Computed values

Calculations on the (10-11) surface of TlHg3Cd3GeSb3Se12 in R3 with r²SCAN+rVV10 (remark: may be polar) yield a specific surface energy of 0.52 J m-2.
Calculations on InRhO3 in R-3 with r²SCAN yield an incompressibility of 200 GPa.
With r²SCAN+rVV10, we obtain for Li₂Mg₁₂ScAlO₁₆ in Pmmm a formation enthalpy of -3.04 eV atom⁻¹.
With HSE, we obtain for Li₁₀Au₃Zn₄GaAl₂As₁₀ in C222 a volume of 17.7 Å3/atom.
Measurements on VO2 (P21/c) find a work function of 4.81 eV. With r²SCAN, we obtain for the (110) VO₂ surface in Pbcn an electron work function of 5.62 eV.
With r²SCAN+rVV10, we obtain for Tl₂RhIrS₄ in R3̄m an elastic shear modulus of 30 GPa and a Young's modulus of 80 GPa.
With r²SCAN, we obtain for ScGa₂RhO₆ in P1̄ a formation enthalpy of -2.21 eV atom⁻¹.
Calculations on the (011) Ge₂As₂S₇ surface in Fdd2 with r²SCAN yield a specific surface energy of 0.18 J m-2.